{"compound": "KNi2IO6", "space_group": "R3, no. 146", "method": "HSE", "remark": "not the ground state", "maximum local spin moment [μ_B]": 1.776}
{"compound": "YCr2AlO6", "space_group": "R3, no. 146", "system": "R3 ordering, 100% unlike pairs", "method": "TM", "maximum local spin moment [μ_B]": 2.797}
{"compound": "FeBi2F8", "space_group": "C2/m, no. 12", "method": "HSE", "maximum local spin moment [μ_B]": 3.595}
{"compound": "double perovskite La2FeCoO6", "space_group": "R-3, no. 148", "system": "uniaxially strained by -0.75% along [0001]", "method": "GGA-PBEsol", "maximum local spin moment [μ_B]": 3.354, "E_strain [meV atom⁻¹]": 0.459, "σ_uniaxial (tensile > 0) [GPa]": -1.749}